Relaxed structures from a DFT study of these cases:
- tetrakis(dimethylamido)hafnium adsorbed on a full inhibitor layer of 1,2-ethanedithiol (bound by ethanedithiol → C2H5S2* + ½ H2; 3.4 per nm²) on bare W(110)
- the reaction Hf(NMe2)4 → Hf(NMe2)3* + NMe2* (Hf(NMe2)4 = tetrakis(dimethylamido)hafnium) at a full inhibitor layer of 1,2-ethanedithiol (bound by ethanedithiol → C2H5S2* + ½ H2; 3.4 per nm²) on bare W(110)
- the reaction Hf(NMe2)4 → C8H23HfN4* + H* (by C-H scission; Hf(NMe2)4 = tetrakis(dimethylamido)hafnium) at a full inhibitor layer of 1,2-ethanedithiol (bound by ethanedithiol → C2H5S2* + ½ H2; 3.4 per nm²) on bare W(110)
- the reaction [C2H4S2]H* + Hf(NMe2)4 → [C2H4S2]Hf(NMe2)3* + HNMe2 (Hf(NMe2)4 = tetrakis(dimethylamido)hafnium) at a full inhibitor layer of 1,2-ethanedithiol (bound by ethanedithiol → C2H5S2* + ½ H2; 3.4 per nm²) on bare W(110)
- tetrakis(dimethylamido)hafnium adsorbed on a full inhibitor layer of 1,2-ethanedithiol (bound by ethanedithiol → C2H5S2* + ½ H2; 3.4 per nm²), less one molecule per cell, on bare W(110)
- the reaction [C2H4S2]H* + Hf(NMe2)4 → [C2H4S2]Hf(NMe2)3* + HNMe2 (Hf(NMe2)4 = tetrakis(dimethylamido)hafnium) at a full inhibitor layer of 1,2-ethanedithiol (bound by ethanedithiol → C2H5S2* + ½ H2; 3.4 per nm²), less one molecule per cell, on bare W(110)
- the reaction Hf(NMe2)4 → C8H23HfN4* + H* (by C-H scission; Hf(NMe2)4 = tetrakis(dimethylamido)hafnium) at a full inhibitor layer of 1,2-ethanedithiol (bound by ethanedithiol → C2H5S2* + ½ H2; 3.4 per nm²), less one molecule per cell, on bare W(110)
- the reaction Hf(NMe2)4 → Hf(NMe2)3* + NMe2* (Hf(NMe2)4 = tetrakis(dimethylamido)hafnium) at a full inhibitor layer of 1,2-ethanedithiol (bound by ethanedithiol → C2H5S2* + ½ H2; 3.4 per nm²), less one molecule per cell, on bare W(110)

They can include metastable forms and reference structures, such as a clean host or a free molecule. Learned potentials proposed many of the starting structures, and made any amorphous part.

A slab (C16H44HfN4S8W84), relaxed in r2SCAN+rVV10 with the first 42 atoms held:
157
Lattice="12.9382 0 0 -5.9863 11.47 0 0 0 30" pbc="T T F"
W 3.862 0.273 6
W 11.586 0.819 6
W 6.373 1.365 6
W 1.159 1.912 6
W 8.883 2.458 6
W 3.669 3.004 6
W -1.545 3.55 6
W 6.179 4.096 6
W 0.965 4.643 6
W 8.69 5.189 6
W 3.476 5.735 6
W -1.738 6.281 6
W 5.986 6.827 6
W 0.772 7.374 6
W 8.497 7.92 6
W 3.283 8.466 6
W -1.931 9.012 6
W 5.793 9.558 6
W 0.579 10.104 6
W -4.635 10.651 6
W 3.09 11.197 6
W 0 0 8.235
W 7.724 0.546 8.235
W 2.51 1.092 8.235
W 10.235 1.639 8.235
W 5.021 2.185 8.235
W -0.193 2.731 8.235
W 7.531 3.277 8.235
W 2.317 3.823 8.235
W 10.042 4.37 8.235
W 4.828 4.916 8.235
W -0.386 5.462 8.235
W 7.338 6.008 8.235
W 2.124 6.554 8.235
W -3.09 7.101 8.235
W 4.635 7.647 8.235
W -0.579 8.193 8.235
W 7.145 8.739 8.235
W 1.931 9.285 8.235
W -3.283 9.832 8.235
W 4.441 10.378 8.235
W -0.772 10.924 8.235
W -1.538 3.552 10.437
W -1.708 6.28 10.437
W 3.279 8.473 10.448
W 3.85 0.267 10.506
W 11.588 0.829 10.464
W 6.364 1.367 10.47
W 1.164 1.929 10.472
W 8.866 2.445 10.504
W 3.628 3.013 10.453
W 6.172 4.093 10.455
W 0.957 4.648 10.46
W 8.686 5.176 10.474
W 3.484 5.761 10.477
W 5.998 6.852 10.493
W 0.78 7.392 10.484
W 8.506 7.907 10.453
W -1.913 9.017 10.493
W 5.79 9.536 10.454
W 0.577 10.098 10.492
W -4.635 10.661 10.497
W 3.09 11.186 10.457
W 0.051 0.038 12.642
W 10.268 1.655 12.6
W 5.063 2.224 12.573
W 10.066 4.358 12.628
W 4.861 4.923 12.59
W -0.382 5.449 12.589
W 7.337 6.015 12.602
W 2.136 6.553 12.631
W -3.035 7.079 12.581
W -3.311 9.757 12.643
W 4.39 10.327 12.591
W 7.678 0.511 12.713
W -0.203 2.705 12.701
W 2.33 3.871 12.687
W 7.057 8.819 12.743
W 1.878 9.25 12.685
W -0.771 10.874 12.72
W 2.533 1.105 12.805
W 7.561 3.333 12.752
W -0.56 8.142 12.834
W 4.588 7.655 12.885
S 8.379 7.499 14.344
S 9.467 0.183 14.382
S 6.428 1.715 14.494
S -2.467 11.032 14.458
S 2.956 2.754 14.7
S 6.76 10.298 14.74
H 7.16 2.934 14.755
S 8.971 4.089 14.8
H 4.812 5.104 14.791
N 4.875 7.24 14.841
H -0.422 5.461 14.882
H 6.457 5.828 14.982
S -0.674 2.554 15.158
H -2.107 5.985 15.176
C 5.394 5.958 15.233
N -0.693 7.577 15.163
H 11.403 1.521 15.33
H -4.939 10.292 15.319
H 9.361 2.911 15.37
C -1.067 6.179 15.436
Hf 1.422 7.614 15.386
H 0.446 10.573 15.409
H 4.339 9.081 15.703
H 0.948 0.869 15.754
H -2.574 8.35 15.755
C 4.803 8.136 15.979
C -1.523 8.408 16.048
H -1.215 9.446 16.011
C 0.664 1.836 16.164
C 1.814 2.795 16.173
H 1.474 3.831 16.245
H 5.321 5.796 16.312
H 5.807 8.343 16.371
C 0.969 10.54 16.364
H 1.66 11.392 16.384
H 3.452 4.969 16.511
H -0.928 5.926 16.495
N 1.686 9.29 16.525
H 4.232 7.667 16.785
N 1.896 6.319 16.922
H 2.474 2.571 17.011
H 4.897 1.633 17.105
H -1.447 8.055 17.085
H 8.12 8.549 17.122
H 0.262 1.702 17.173
H 8.211 5.811 17.165
H 0.243 10.683 17.176
H 7.051 3.649 17.286
C 2.96 5.441 17.357
H -2.893 11.462 17.435
H 3.239 10.127 17.677
H 6.471 10.272 17.74
H 0.279 7.349 17.842
C 2.437 9.378 17.766
H 2.575 4.643 18.003
H 3.717 5.978 17.952
H 2.887 8.428 18.042
C -4.735 9.113 18.045
C 4.633 1.273 18.095
C 7.047 4.343 18.122
C 7.674 5.509 18.059
C 1.001 6.553 18.051
C 3.66 0.389 18.272
H 0.437 5.645 18.313
C 7.316 10.04 18.38
H 1.783 9.705 18.588
H -3.885 8.883 18.679
H 5.208 1.661 18.929
H 7.667 6.207 18.889
H 1.558 6.862 18.946
H 6.503 4.035 19.009
H 3.394 0.022 19.257
H -5.535 10.605 19.302

A slab (C8H20S8W84), relaxed in r2SCAN+rVV10 with the first 42 atoms held:
120
Lattice="12.9382 0 0 -5.9863 11.47 0 0 0 25" pbc="T T F"
W 3.862 0.273 6
W 11.586 0.819 6
W 6.373 1.365 6
W 1.159 1.912 6
W 8.883 2.458 6
W 3.669 3.004 6
W -1.545 3.55 6
W 6.179 4.096 6
W 0.965 4.643 6
W 8.69 5.189 6
W 3.476 5.735 6
W -1.738 6.281 6
W 5.986 6.827 6
W 0.772 7.374 6
W 8.497 7.92 6
W 3.283 8.466 6
W -1.931 9.012 6
W 5.793 9.558 6
W 0.579 10.104 6
W -4.635 10.651 6
W 3.09 11.197 6
W 0 0 8.235
W 7.724 0.546 8.235
W 2.51 1.092 8.235
W 10.235 1.639 8.235
W 5.021 2.185 8.235
W -0.193 2.731 8.235
W 7.531 3.277 8.235
W 2.317 3.823 8.235
W 10.042 4.37 8.235
W 4.828 4.916 8.235
W -0.386 5.462 8.235
W 7.338 6.008 8.235
W 2.124 6.554 8.235
W -3.09 7.101 8.235
W 4.635 7.647 8.235
W -0.579 8.193 8.235
W 7.145 8.739 8.235
W 1.931 9.285 8.235
W -3.283 9.832 8.235
W 4.441 10.378 8.235
W -0.772 10.924 8.235
W 6.178 4.084 10.448
W 3.867 0.283 10.476
W 11.567 0.82 10.462
W 6.38 1.356 10.489
W 1.163 1.918 10.462
W 8.883 2.464 10.478
W 3.679 3.014 10.466
W -1.523 3.552 10.465
W 0.988 4.663 10.486
W 8.69 5.181 10.474
W 3.475 5.727 10.475
W -1.725 6.271 10.471
W 5.995 6.842 10.486
W 0.768 7.376 10.473
W 8.503 7.917 10.483
W 3.282 8.459 10.48
W -1.952 9.026 10.461
W 5.809 9.561 10.462
W 0.581 10.106 10.457
W -4.655 10.635 10.476
W 3.081 11.193 10.471
W 0.051 0.069 12.628
W 7.705 0.513 12.64
W 2.53 1.142 12.606
W 10.278 1.639 12.646
W -0.185 2.766 12.63
W 4.839 4.945 12.633
W 7.298 6.002 12.612
W -3.104 7.097 12.649
W 4.675 7.711 12.614
W -0.6 8.202 12.588
W 4.401 10.357 12.648
W 5.015 2.167 12.734
W 7.528 3.266 12.653
W 2.282 3.786 12.673
W 10.055 4.361 12.693
W -0.417 5.43 12.706
W 1.934 9.272 12.666
W -3.257 9.847 12.655
W -0.768 10.934 12.715
W 2.135 6.626 12.756
W 7.131 8.766 12.837
S 3.232 5.121 14.43
S 9.745 0.208 14.588
S -0.444 6.923 14.614
S 8.286 7.289 14.551
S 8.796 3.741 14.655
C 2.07 7.95 14.696
H 1.888 9.075 14.699
S -1.999 10.228 14.741
S 7.031 10.343 14.684
H 2.874 0.9 15.247
S 5.272 2.425 15.2
H 3.046 7.862 15.183
H 6.59 5.643 15.287
H 9.22 2.731 15.476
H -4.825 10.397 15.517
H 4.204 3.174 15.582
H -1.393 6.931 15.606
C 1.012 7.39 15.635
C 7.521 6.006 15.735
C 3.563 0.234 15.788
H 11.632 1.119 15.863
H 5.112 9.561 15.915
C 10.983 0.252 16.012
C 8.449 4.884 16.088
H 1.37 6.486 16.131
C 5.765 10.426 16.05
H 5.688 0.319 16.204
C 4.811 0.97 16.234
H 9.425 5.236 16.43
H 0.638 8.105 16.377
H 7.275 6.591 16.625
H -2.95 11.306 16.661
H 10.393 0.379 16.922
H 7.998 4.245 16.853
H 6.341 10.316 16.974
H 4.708 1.369 17.246

A slab (C16H44HfN4S8W84), relaxed in r2SCAN+rVV10 with the first 42 atoms held:
157
Lattice="12.9382 0 0 -5.9863 11.47 0 0 0 30" pbc="T T F"
W 3.862 0.273 6
W 11.586 0.819 6
W 6.373 1.365 6
W 1.159 1.912 6
W 8.883 2.458 6
W 3.669 3.004 6
W -1.545 3.55 6
W 6.179 4.096 6
W 0.965 4.643 6
W 8.69 5.189 6
W 3.476 5.735 6
W -1.738 6.281 6
W 5.986 6.827 6
W 0.772 7.374 6
W 8.497 7.92 6
W 3.283 8.466 6
W -1.931 9.012 6
W 5.793 9.558 6
W 0.579 10.104 6
W -4.635 10.651 6
W 3.09 11.197 6
W 0 0 8.235
W 7.724 0.546 8.235
W 2.51 1.092 8.235
W 10.235 1.639 8.235
W 5.021 2.185 8.235
W -0.193 2.731 8.235
W 7.531 3.277 8.235
W 2.317 3.823 8.235
W 10.042 4.37 8.235
W 4.828 4.916 8.235
W -0.386 5.462 8.235
W 7.338 6.008 8.235
W 2.124 6.554 8.235
W -3.09 7.101 8.235
W 4.635 7.647 8.235
W -0.579 8.193 8.235
W 7.145 8.739 8.235
W 1.931 9.285 8.235
W -3.283 9.832 8.235
W 4.441 10.378 8.235
W -0.772 10.924 8.235
W 6.179 4.085 10.445
W 3.865 0.279 10.478
W 11.569 0.823 10.464
W 6.379 1.356 10.489
W 1.162 1.916 10.463
W 8.884 2.464 10.478
W 3.68 3.012 10.465
W -1.523 3.553 10.466
W 0.987 4.667 10.483
W 8.694 5.182 10.476
W 3.474 5.728 10.472
W -1.725 6.272 10.476
W 5.995 6.843 10.482
W 0.763 7.38 10.478
W 8.508 7.918 10.483
W 3.279 8.458 10.473
W -1.944 9.02 10.477
W 5.811 9.562 10.456
W 0.577 10.104 10.455
W -4.652 10.634 10.478
W 3.08 11.196 10.466
W 0.041 0.072 12.63
W 7.708 0.514 12.639
W 2.531 1.141 12.608
W 10.279 1.644 12.648
W -0.179 2.773 12.631
W 4.848 4.947 12.626
W 7.299 6 12.605
W 4.674 7.71 12.601
W -0.606 8.192 12.63
W 1.927 9.266 12.641
W 4.4 10.363 12.633
W 5.023 2.17 12.728
W 7.535 3.27 12.652
W 2.296 3.784 12.657
W 10.066 4.368 12.693
W -0.396 5.454 12.698
W -3.102 7.103 12.662
W -3.268 9.845 12.664
W -0.772 10.934 12.712
W 2.15 6.617 12.753
W 7.128 8.77 12.831
S 3.232 5.112 14.427
S 8.252 7.287 14.541
S 9.684 0.19 14.556
C 2.154 7.988 14.639
S 8.786 3.76 14.652
H 1.967 9.111 14.661
S -2.05 10.338 14.745
S 6.963 10.333 14.68
S -0.463 6.824 14.773
H 2.855 1.059 15.126
H 3.139 7.904 15.114
S 5.337 2.445 15.182
H 0.496 3.183 15.232
H 6.518 5.661 15.233
H 9.191 2.751 15.49
H 4.359 3.318 15.551
C 1.127 7.401 15.588
H -4.92 10.401 15.554
C 3.472 0.374 15.734
H -1.102 3.784 15.681
C 7.442 6.008 15.707
H 5.032 9.452 15.811
C 10.847 0.128 16.045
H 11.479 1.014 15.995
C 5.66 10.321 16.017
C -0.157 3.417 16.096
C 8.343 4.873 16.084
H 1.595 6.539 16.091
H 5.548 0.385 16.344
C 4.706 1.076 16.258
H 0.799 8.153 16.327
H -1.464 8.656 16.4
H 9.291 5.209 16.514
H 2.847 0.025 16.564
H -0.348 2.471 16.626
H 7.177 6.596 16.592
H 2.364 3.516 16.706
H 7.836 4.21 16.792
H 10.213 0.173 16.935
H 6.218 10.165 16.947
N 0.463 4.376 16.98
H -3.485 7.433 17.039
H -3.519 9.202 17.036
H 4.531 1.541 17.232
Hf -0.444 6.141 17.422
N -1.609 8.341 17.369
C 1.694 3.832 17.517
C -3.078 8.322 17.516
H 10.837 3.418 17.668
H 2.047 8.242 17.926
H 0.009 9.558 17.964
H 1.496 2.948 18.145
H 2.218 4.576 18.119
H -1.577 10.337 18.113
C -1.035 9.392 18.226
N -1.983 5.347 18.517
C 10.553 3.955 18.572
H -3.343 8.318 18.571
H 9.463 3.864 18.685
N 0.861 6.76 18.855
C 1.965 7.697 18.866
H 2.922 7.18 19.032
H -1.079 9.079 19.271
H 11.011 3.437 19.43
H 9.327 6.154 19.617
C -2.517 6.046 19.668
H 1.853 8.434 19.675
H -2.08 7.042 19.769
H 0.054 5.272 20.119
C 0.816 6.052 20.127
H 1.781 5.569 20.34
H -2.291 5.501 20.598
H 0.604 6.735 20.964

A slab (C14H37HfN3S8W84), relaxed in r2SCAN+rVV10 with the first 42 atoms held:
147
Lattice="12.9382 0 0 -5.9863 11.47 0 0 0 30" pbc="T T F"
W 3.862 0.273 6
W 11.586 0.819 6
W 6.373 1.365 6
W 1.159 1.912 6
W 8.883 2.458 6
W 3.669 3.004 6
W -1.545 3.55 6
W 6.179 4.096 6
W 0.965 4.643 6
W 8.69 5.189 6
W 3.476 5.735 6
W -1.738 6.281 6
W 5.986 6.827 6
W 0.772 7.374 6
W 8.497 7.92 6
W 3.283 8.466 6
W -1.931 9.012 6
W 5.793 9.558 6
W 0.579 10.104 6
W -4.635 10.651 6
W 3.09 11.197 6
W 0 0 8.235
W 7.724 0.546 8.235
W 2.51 1.092 8.235
W 10.235 1.639 8.235
W 5.021 2.185 8.235
W -0.193 2.731 8.235
W 7.531 3.277 8.235
W 2.317 3.823 8.235
W 10.042 4.37 8.235
W 4.828 4.916 8.235
W -0.386 5.462 8.235
W 7.338 6.008 8.235
W 2.124 6.554 8.235
W -3.09 7.101 8.235
W 4.635 7.647 8.235
W -0.579 8.193 8.235
W 7.145 8.739 8.235
W 1.931 9.285 8.235
W -3.283 9.832 8.235
W 4.441 10.378 8.235
W -0.772 10.924 8.235
W 6.178 4.083 10.444
W 3.867 0.279 10.481
W 11.566 0.823 10.459
W 6.377 1.351 10.492
W 1.162 1.919 10.46
W 8.882 2.465 10.477
W 3.677 3.01 10.465
W -1.525 3.555 10.465
W 0.983 4.664 10.489
W 8.69 5.185 10.476
W 3.475 5.724 10.472
W -1.726 6.273 10.474
W 5.997 6.844 10.487
W 0.769 7.377 10.47
W 8.506 7.92 10.487
W 3.284 8.459 10.475
W -1.95 9.024 10.466
W 5.811 9.563 10.461
W 0.58 10.108 10.461
W -4.653 10.638 10.474
W 3.081 11.195 10.469
W 0.047 0.079 12.618
W 7.704 0.51 12.643
W 2.528 1.136 12.607
W 10.272 1.646 12.641
W -0.185 2.778 12.626
W 7.53 3.259 12.646
W 4.846 4.935 12.624
W 7.3 5.999 12.613
W 4.681 7.711 12.612
W -0.585 8.196 12.592
W 4.403 10.363 12.644
W 5.008 2.16 12.734
W 2.282 3.786 12.671
W 10.059 4.371 12.698
W -0.415 5.452 12.708
W 2.157 6.614 12.741
W -3.101 7.101 12.656
W 1.945 9.267 12.655
W -3.253 9.844 12.666
W -0.769 10.91 12.728
W 7.127 8.771 12.841
S 3.246 5.113 14.421
S 9.72 0.22 14.573
S 8.279 7.304 14.552
C 2.15 7.941 14.649
S 8.777 3.747 14.651
S -0.481 6.949 14.696
H 1.928 9.059 14.684
S 6.99 10.38 14.674
S -2.009 10.154 14.814
H 3.131 7.88 15.135
S 5.239 2.457 15.19
H 6.54 5.643 15.151
H 2.93 0.827 15.282
H 9.193 2.746 15.489
H -4.859 10.541 15.475
H 4.116 3.115 15.589
C 1.13 7.304 15.565
C 7.443 6 15.663
C 3.634 0.199 15.848
H 11.59 1.194 15.822
H 1.478 6.343 15.948
H 5.792 0.333 16.013
C 10.952 0.323 15.996
H 5.107 9.631 15.979
C 8.338 4.872 16.068
C 5.75 10.51 16.064
C 4.91 0.949 16.188
H -1.533 4.975 16.33
H 0.909 7.927 16.444
H 9.28 5.221 16.493
H 7.13 6.574 16.539
H 0.914 9.932 16.737
H 7.828 4.225 16.789
Hf -1.623 8.02 16.816
H -2.84 11.337 16.768
H 10.363 0.467 16.905
H -4.048 9.636 16.915
H 0.032 4.59 17.031
H 6.347 10.446 16.977
H 4.915 1.278 17.23
C -0.954 5.027 17.255
H 7.576 8.529 17.303
C -4.382 8.894 17.645
N -0.831 6.389 17.745
N -3.414 7.83 17.763
C 0.584 9.999 17.777
H -1.435 4.378 18.004
N -0.753 9.458 17.96
H 0.616 11.061 18.054
H 1.321 9.478 18.408
H 8.142 6.464 18.601
H -4.539 9.413 18.605
H 1.015 6.026 18.707
C 9.134 6.898 18.799
H -3.08 6.089 18.877
C 0.008 6.415 18.925
C -1.288 9.886 19.24
H 0.11 7.43 19.308
H -1.374 10.983 19.284
H -2.274 9.455 19.415
H -0.409 5.787 19.727
H 9.069 7.397 19.78
H -0.636 9.585 20.075
